Simulation summary

[a mean-field microkinetic model on rev-vdW-DF2 (worse than guessing on published processes)] thermal ALD of Ru on Ru(10-15) from Ru(Me-amd)2(CO)2, then Si2H6, doses: 10 Pa for 2 s then 100 Pa for 10 s, with 5 s purges, Me-amd: N,N'-dimethylacetamidinate (remark: this model missed its lab check; every site acts as a step edge in the model; the precursor already loosens a ligand as it lands; the model has no sink for the precursor's carbon, so any that stays limits growth; saturation is unsure, as dense layers rebuild the surface; no growth of Ru, with solid Si3N4 favoured; that may be false, as this functional puts deposition too far uphill; not yet steady): net GPC (Ru, 100 °C) = 0.12 atoms/nm²
[a mean-field microkinetic model on rev-vdW-DF2 (worse than guessing on published processes)] thermal ALD of RuSi on Ru/Si-terminated CsCl-type RuSi(110) from Ru(Me-amd)2(CO)2, then SiH2I2, doses: 10 Pa for 2 s then 100 Pa for 10 s, with 5 s purges, Me-amd: N,N'-dimethylacetamidinate (remark: this model missed its lab check; growth from the precursor alone may be false; the model has no sink for the precursor's carbon, so any that stays limits growth; some by-products' volatility is assumed; saturation is unsure, as dense layers rebuild the surface; no growth of RuSi, with solid Si3N4 favoured; that may be false, as this functional puts deposition too far uphill): net GPC (Ru, 200 °C) = 0.00 atoms/nm², net GPC (Si, 200 °C) = 0.00 atoms/nm²